Computed values

Compound & Symmetry & System & Functional & Remark & Result \\
\hline
ordered WGe$_{0.5}$Si$_{1.5}$ & Pm & +3% uniaxial strain along [001] & r²SCAN & - & longest Si bond length in the first coordination shell 2.787 Å; strain averaged over the two transverse directions -0.422 % \\
TiSn2S5Se & P3m1 & +0.75% uniaxial strain along [0001] & rev-vdW-DF2 & doubtful: the gap is so narrow that the bands may be crossed or inverted & calculated energy gap 0.06 eV \\
CoAl & P2$_{1}$3 & - & PBE & - & near-Fermi-level density of states (DOS, window half-width ≈ 0.2 eV) 0.753 states/eV per atom \\
InGaPSb & Pmn21 & - & PBEsol & - & enthalpy of formation -0.13 eV atom⁻¹ \\
Na3LiI4 & P-43m & - & PET-OMAD-S (machine-learned potential) & - & G$_{H}$ 2.10 GPa; Young's modulus (Voigt–Reuss–Hill average) 5.91 GPa; elastic modulus C$_{11}$ 12.89 GPa; elastic modulus C$_{12}$ 9.96 GPa; elastic modulus C$_{44}$ 2.67 GPa \\
ordered GeS$_{1.5}$Se$_{0.5}$ & - & nanosheet, on the lattice of Sn2S3Se & rSCAN & doubtful & valence band maximum below the vacuum level 6.78 eV \\
FeCo$_{7}$ & Fmmm & -1% biaxial strain in the (010) plane & MACE-MPA-0 (machine-learned potential) & - & V/N 11.0 A^3/atom \\
Os$_{3}$NiSb$_{3}$As$_{5}$ & Pm & -3% biaxial strain in the (001) plane, other dimensions held & PBE & - & calculated energy gap 0.00 eV \\
KScZn$_{2}$F$_{8}$ & Cm & - & WC & - & hole conductivity effective mass (directional harmonic mean) 5.834 m0 \\
Pb$_{3}$HfTi$_{2}$O$_{9}$ & P4/mmm & - & r²SCAN & - & hole conductivity effective mass (directional harmonic mean) 0.454 m0 \\
ordered VSe$_{0.5}$Te$_{1.5}$ & P$\bar{3}$m1 & - & PBE & - & near-Fermi-level density of states (DOS, window half-width ≈ 0.4 eV) 0.516 states/eV per atom; spin polarisation of the electronic states near the Fermi level -19.19 %; largest atomic spin magnetic moment 1.183 Bohr magnetons \\
GaIn2As3 & Cmcm & - & LDA & - & calculated energy gap 0.00 eV \\
In$_{5}$GaSe$_{6}$ & - & nanosheet, -0.75% biaxial strain in its plane & r²SCAN & doubtful & valence band maximum below the vacuum level 6.22 eV \\
GeZnO$_{2}$ & P3m1 & at 10 GPa & PBE & doubtful & near-Fermi-level density of states (DOS, window half-width ≈ 0.4 eV) 0.180 states/eV per atom \\
La$_{2}$AlRuSe$_{6}$ & P4/mmm & - & MACE-MPA-0 (machine-learned potential) & without LO-TO splitting & top zone-centre optical mode 322 1/cm \\
PtPdGeSi & Pmc2$_{1}$ & - & WC & - & near-Fermi-level density of states (DOS, window half-width ≈ 0.2 eV) 0.257 states/eV per atom \\